Simulation summary

GdCuO2 (space group R-3m) by GGA-PBEsol -> K0 123 GPa
ordered Mg0.5Zn0.5Te (space group Pmn21) by GGA-PBEsol -> K0 43 GPa
Au2Co3Ta2 (space group R-3m) by MACE-MPA-0 (machine-learned potential) -> K0 159 GPa
CoPdSb2 (space group P-3m1) by PET-OMat-S (machine-learned potential) -> K0 115 GPa
ScPd2Cu (space group I4/mmm) by GGA-PBEsol -> K0 154 GPa
Cu2Hf2In2SSe5 (space group Pm) by PET-OMat-S (machine-learned potential) -> K0 36 GPa
CuMo3 (space group Pm-3n) by AM05 -> K0 261 GPa
Ca2Cl2S (space group R-3m) by rev-vdW-DF2 -> K0 25 GPa
Cr12Ga2Sn (space group I4/m) by GGA-PBEsol -> K0 237 GPa
TaVW4 (space group P4/mmm) by GGA-PBEsol -> K0 282 GPa
Hf2NiPtSi2 (space group R3m) by MACE-MPA-0 (machine-learned potential) -> K0 169 GPa
Ba4Bi2S (space group I4/mmm) by PET-OMat-S (machine-learned potential) -> K0 26 GPa
As5Sc6Se (space group C2/m) by PET-MAD-S 1.6 (machine-learned potential) -> K0 85 GPa
F7GaRbSc (space group Amm2) by GGA-PBEsol -> K0 87 GPa
GeO4Pb (space group Pnc2) by MACE-MPA-0 (machine-learned potential) -> K0 107 GPa
Al3LaS6 (space group R3) by GGA-PBEsol -> K0 75 GPa
Hg3SSe2 (space group Cmc21) by SOGGA -> K0 56 GPa
Ca2Cl3Cs2FH2 (space group Fmmm) by r²SCAN -> K0 30 GPa
BiLaSe4Tl2 (space group P2/m) by GGA-PBEsol -> K0 41 GPa
Ge3O12SiZn4 (space group P-1) by MACE-MPA-0 (machine-learned potential) -> K0 199 GPa
SrPd2P4 (space group I4/mmm) by r²SCAN -> K0 100 GPa
Co2Mn3Te6 (space group R-3) by r²SCAN (remark: doubtful) -> K0 59 GPa
rock-salt calcium telluride by r²SCAN -> K0 40 GPa; vs expt.: bulk modulus = 42 GPa (rock-salt)
Al4PdSi (space group I41/amd) by PET-MAD-S 1.6 (machine-learned potential) -> K0 96 GPa
CuNiTa (space group P-6m2) by PET-OMat-S (machine-learned potential) -> K0 189 GPa
RbTlIn2Cl4 (space group P2/m) by PBEsol0+SOC -> K0 21 GPa
BaZnSeS (space group P2/m) by GGA-PBEsol -> K0 28 GPa
Fe3Ni7Pt2 (space group P-4m2) by MACE-MPA-0 (machine-learned potential) -> K0 214 GPa
Ba2Br2CN2 (space group C2/m) by GGA-PBEsol -> K0 36 GPa
Al11InP2Sb10 (space group Amm2) by MACE-MPA-0+D3(BJ) (machine-learned potential) -> K0 63 GPa
BaCuSO (space group Pmmm) by SevenNet-0 (machine-learned potential) -> K0 67 GPa
MoTaV8 (space group C2/m) by MACE-MPA-0 (machine-learned potential) -> K0 186 GPa